DFT results

We ran DFT (PBEsol) on AgBiCd₂O₄ in Pmc2₁, #26 and found that its ΔEf is -0.80 eV atom⁻¹.
When BaCuH₃ in Pm-3m, #221 is calculated with vdW-DF-cx, the ΔEf is -0.42 eV atom⁻¹.
When AlAs₂In₂Sb in P3m1, #156 is calculated with PET-OMat-S (machine-learned potential), the ΔEf is -0.21 eV atom⁻¹.
When GeTe (R3m) is measured, the formation enthalpy is -33.5 kJ/mol. When rhombohedral GeTe is calculated with PET-OMat-S (machine-learned potential), the ΔEf is -0.10 eV atom⁻¹.
We ran r2SCAN meta-GGA on Ge₂Si₂Ti₃Zr in Pm, #6 and found that its ΔEf is -0.75 eV atom⁻¹.
We ran DFT (PBE) on CoFe₃Pt₄ in C2/m, #12 and found that its ΔEf is -0.21 eV atom⁻¹.
When AuInSn in Cm, #8 is calculated with MACE-MPA-0 (machine-learned potential), the ΔEf is -0.20 eV atom⁻¹.
We ran MACE-MPA-0 (machine-learned potential) on Ta2HfSi6 in C222 and found that its ΔEf is -0.45 eV atom⁻¹.